initially bare Al(111), then modified (added H: 3.6 per nm²), recoil ejection of AlH from the surface, kick along the outward normal to the group AlH as a whole, which has 6 Al-Al bonds to the surface and whose Al lies 1.61 Å below the highest atom, 0.83 nm² cell at 0 K / r2SCAN / average Al-Al bond length to the surface before the kick: 2.83 Å / intragroup Al-H bond length before the kick: 1.61 Å / Σq_Bader of the group before the kick: 0.23 e / Bader partial charge on the recoil aluminum atom before it is kicked: 0.91 e / average QTAIM charge of the Al atoms directly bonded to it before the impulse: 0.05 e